First-principles data

With r²SCAN, we obtain for the Al₃Sc(111)/N-terminated TiN(111) coincidence interface with an interstitial F atom (Γ = 1/0.87 atoms/nm², 1:4 interface supercell, twisted by 0°, TiN lattice strained -3.4% and -3.4%) (remark: not checked against measurements; an idealized interface, with no sites tried inside the TiN; the fracture surfaces are metastable; the conductor would break within itself first) a free-surface segregation energy from an interstitial site in bulk Al3Sc (negative if bound) (solute on the TiN fracture surface) of -1.94 eV.

With r²SCAN, we obtain for interstitial C at the coincidence interface of Al3Sc(111) with Si-terminated 3C-SiC(111) (Γ = 1/1.16 atoms/nm², 4:13 interface supercell, twisted by 13.9°, SiC lattice strained 4.1% and 4.1%) (remark: not checked against measurements; an idealized interface, with no sites tried inside the SiC; the conductor would break within itself first) a free-surface segregation energy from an interstitial site in bulk Al3Sc (negative if bound) (solute on the Al3Sc fracture surface) of -0.67 eV.